zinc-blende boron phosphide, As(B) defect, charge state q = 0 by r²SCAN (remark: rough, as its electronic state depends on the k-points) -> nearest-neighbor As–P distance 2.27 Å, As–P stretching force constant for the nearest P atom 11.7 eV/Å², arsenic–phosphorus separation for the 2nd through 4th closest neighboring phosphorus atoms 2.29 Å, As–P stretching force constant for the 2nd to 4th nearest P atoms 8.8 eV/Å²